| Crystal | Functional | Remark | Result |
|---|---|---|---|
| (HfO2)0.964(Ta2O5)0.036 glass | r2SCAN+rVV10 | a learned potential made the glass | mass per unit volume 9.342 g cm⁻³; Young modulus 137 GPa; cation coordination number (mean) 6.35; mean bond length ⟨d⟩ 2.094 Å; ΔEf -3.67 eV/atom |
| amorphous Ge35As17Se48 | r2SCAN+rVV10 | a learned potential made the glass | mass per unit volume 4.572 g cm⁻³; Young modulus 25.6 GPa; ⟨CN⟩ 2.86; mean bond length ⟨d⟩ 2.435 Å; ΔEf -0.108 eV/atom |
| amorphous In19Se54S27 | r2SCAN+rVV10 | a learned potential made the glass | mass per unit volume 4.295 g cm⁻³; Young modulus 20.0 GPa; ⟨CN⟩ 2.84; mean bond length ⟨d⟩ 2.515 Å; ΔEf -0.205 eV/atom |
| Ge28Te29Se43 glass | r2SCAN+rVV10 | a learned potential made the glass | mass per unit volume 4.719 g cm⁻³; Young modulus 17.6 GPa; ⟨CN⟩ 2.57; mean bond length ⟨d⟩ 2.490 Å; ΔEf -0.0965 eV/atom |
| (Al2O3)0.4(SiO2)0.4(Ta2O5)0.2 glass | a learned potential | - | density (d) 3.995 g cm⁻³; total atom concentration 72.23 atoms/nm³; mean coordination number (CN) of cations 4.474 |
| glassy Fe69Ni21Nb10 | r²SCAN | a learned potential made the glass | mass per unit volume 8.073 g cm⁻³; ⟨CN⟩ 12.6; mean bond length ⟨d⟩ 2.612 Å; ΔEf 0.0866 eV/atom |
| Si0.57Al0.24Zr0.1B0.09O1.427N0.272 glass | r2SCAN+rVV10 | a learned potential made the glass | mass per unit volume 2.772 g cm⁻³; Young modulus 97.1 GPa; cation coordination number (mean) 4.10; mean bond length ⟨d⟩ 1.730 Å; ΔEf -2.67 eV/atom |
| Si0.89Zr0.11O0.332N1.112 glass | r2SCAN+rVV10 | a learned potential made the glass | mass per unit volume 3.269 g cm⁻³; Young modulus 202 GPa; cation coordination number (mean) 4.23; mean bond length ⟨d⟩ 1.794 Å; ΔEf -1.51 eV/atom |
| amorphous Fe73B14Si13 | r²SCAN | a learned potential made the glass | mass per unit volume 6.974 g cm⁻³; ⟨CN⟩ 12.2; mean bond length ⟨d⟩ 2.497 Å; ΔEf -0.0477 eV/atom |
| glassy Ni63Ti28Cu9 | r²SCAN | a learned potential made the glass | mass per unit volume 7.668 g cm⁻³; ⟨CN⟩ 12.2; mean bond length ⟨d⟩ 2.572 Å; ΔEf -0.244 eV/atom |
| Ge40Sb11Se49 glass | r2SCAN+rVV10 | a learned potential made the glass | mass per unit volume 4.887 g cm⁻³; Young modulus 28.1 GPa; ⟨CN⟩ 2.92; mean bond length ⟨d⟩ 2.514 Å; ΔEf -0.113 eV/atom |
| amorphous Al59Si22La19 oxynitride with 50% N | r2SCAN+rVV10 | a learned potential made the glass | mass per unit volume 3.893 g cm⁻³; Young modulus 143 GPa; cation coordination number (mean) 4.59; mean bond length ⟨d⟩ 2.013 Å; ΔEf -2.29 eV/atom |
| Si29Sb22Te49 glass | r2SCAN+rVV10 | a learned potential made the glass | mass per unit volume 4.829 g cm⁻³; Young modulus 22.5 GPa; ⟨CN⟩ 2.85; mean bond length ⟨d⟩ 2.632 Å; ΔEf 0.0427 eV/atom |
| (TiO2)0.471(HfO2)0.325(WO3)0.157(Ta2O5)0.047 glass | r2SCAN+rVV10 | a learned potential made the glass | mass per unit volume 6.333 g cm⁻³; Young modulus 107 GPa; cation coordination number (mean) 5.66; mean bond length ⟨d⟩ 1.981 Å; ΔEf -3.18 eV/atom |
| Ge18As45Te37 glass | r2SCAN+rVV10 | a learned potential made the glass | mass per unit volume 5.178 g cm⁻³; Young modulus 23.5 GPa; ⟨CN⟩ 2.82; mean bond length ⟨d⟩ 2.573 Å; ΔEf 0.0934 eV/atom |
| Si12As29Se36S23 glass | r2SCAN+rVV10 | a learned potential made the glass | mass per unit volume 3.452 g cm⁻³; Young modulus 13.6 GPa; ⟨CN⟩ 2.53; mean bond length ⟨d⟩ 2.324 Å; ΔEf -0.218 eV/atom |
| amorphous Sn33In30Zn26Ga11 oxide | r2SCAN+rVV10 | a learned potential made the glass | mass per unit volume 6.396 g cm⁻³; Young modulus 118 GPa; cation coordination number (mean) 5.29; mean bond length ⟨d⟩ 2.067 Å; ΔEf -1.76 eV/atom |
| (SiO2)0.5(ZrO2)0.5 glass | r2SCAN+rVV10 | a learned potential made the glass | mass per unit volume 3.723 g cm⁻³; Young modulus 90.6 GPa; cation coordination number (mean) 5.01; mean bond length ⟨d⟩ 1.915 Å; ΔEf -3.27 eV/atom |
| Al0.49La0.29Hf0.13Si0.09O1.073N0.358 glass | r2SCAN+rVV10 | a learned potential made the glass | mass per unit volume 5.182 g cm⁻³; Young modulus 124 GPa; cation coordination number (mean) 5.17; mean bond length ⟨d⟩ 2.133 Å; ΔEf -2.91 eV/atom |
| Sb33Te25Se42 glass | r2SCAN+rVV10 | a learned potential made the glass | mass per unit volume 5.452 g cm⁻³; Young modulus 21.0 GPa; mean bond length ⟨d⟩ 2.720 Å; ΔEf -0.101 eV/atom |
| (SnO2)0.594(GeO2)0.26(ZnO)0.104(Al2O3)0.042 glass | r2SCAN+rVV10 | a learned potential made the glass | mass per unit volume 5.742 g cm⁻³; Young modulus 111 GPa; cation coordination number (mean) 5.32; mean bond length ⟨d⟩ 1.986 Å; ΔEf -1.81 eV/atom |
| amorphous Hf59Ta36Zr5 oxide | r2SCAN+rVV10 | a learned potential made the glass | mass per unit volume 8.446 g cm⁻³; Young modulus 112 GPa; cation coordination number (mean) 6.10; mean bond length ⟨d⟩ 2.057 Å; ΔEf -3.44 eV/atom |
| Al0.5Si0.35La0.15O0.927N0.499 glass | a learned potential | - | density (d) 3.593 g cm⁻³; total atom concentration 79.54 atoms/nm³; mean coordination number (CN) of cations 4.59 |
| Si0.59Al0.25La0.16O1.154N0.427 glass | r2SCAN+rVV10 | a learned potential made the glass | mass per unit volume 3.489 g cm⁻³; Young modulus 110 GPa; cation coordination number (mean) 4.54; mean bond length ⟨d⟩ 1.922 Å; ΔEf -2.60 eV/atom |